| formula | space group | system | expt. | functional | remark | result |
|---|---|---|---|---|---|---|
| PNO2F6 | C2/m, no. 12 | under 1 GPa pressure | - | GW (G0W0@r2SCAN) | - | calculated energy band gap 9.72 eV |
| CoNi4 | I4/mmm, no. 139 | - | - | LDA | without LO-TO splitting | highest phonon wavenumber at q = 0 (without LO–TO splitting) 305 cm-1 |
| HfVO4 | I-4m2, no. 119 | - | - | r²SCAN | - | atomic volume 12.3 Å³ per atom |
| BaIn2O4 | I4/mmm, no. 139 | - | - | rev-vdW-DF2 | - | bulk elastic modulus 107 GPa |
| Cd2InSbO6 | R3, no. 146 | +0.75% uniaxial deformation along [0001] | - | r²SCAN | - | harmonic average of the effective mass of holes over crystal directions 2.318 mₑ; ΔE vs. the undeformed cell 0.244 meV per atom; uniaxial stress (tension positive) 1.057 GPa |
| wolframite-type GaTaO4 | - | - | - | r²SCAN | - | atomic volume 10.7 Å³ per atom |
| rock-salt InN | Fm-3m, no. 225 | -0.8% equibiaxial strain in (001) | unstrained InN (hexagonal, P63mc): density = 6.88 g/cm³ (298 K) | GGA-PBEsol | - | density ρ 8.586 g/cm3; mean nearest-neighbour (NN) spacing 2.306 Å; shortest In–X distance (X in the first shell) 2.306 Å; maximum first-shell bond length around indium 2.342 Å; perpendicular strain ε⊥ along the (001) normal 0.713 % |
| Cs3MoO3Br3 | R3, no. 146 | - | - | r²SCAN | - | E_form -2.02 eV atom⁻¹ |